Simulation summary

Calculations on TiTa5Fe6 [Immm] with DFT (r2SCAN) yield a magnetization of 0.34 T and a P(EF) of 64 %. With r2SCAN+U, we obtain for triclinic Mo2O2(PO4)(P2O7) [P-1, No. 2] a magnetization of 0.045 T.